DFT results

[PBEsol] tetragonal Ca6SnGeO2 (P4/mmm), +2.4% equibiaxial strain in (001): cell volume per atom = 21.8 Å^3/atom